Simulation summary

Compound  Case  Theory  Remark  Spacing between cation layers 7 and 8 (counted from the polarization's positive face) [Å]
freestanding HfO2 membrane with (011) faces and 8 cation layers, derived from the polar oIII polymorph (Pca2_1)  polar axis along c, 2 O per surface replaced by 2 F each, per 37 Å² cell  r2SCAN+rVV10  not checked against measurements  1.766
a free-standing (011) film of 8 cation layers cut from polar orthorhombic (Pca21) Hf0.5Zr0.5O2  polar axis c, Hf and Zr in alternate planes, with 1 × (O replaced by 2 Cl) on each face per 37 Å² cell, faces named by its polarization as cut  r2SCAN+rVV10  not checked against measurements; the film left that phase as it relaxed, and what it became depends on the search  1.538
a free-standing (011) film of 8 cation layers cut from polar orthorhombic (Pca21) ZrO2  polar axis c, with 3 × (O replaced by 2 F) on each face per 38 Å² cell  r2SCAN+rVV10  not checked against measurements  1.944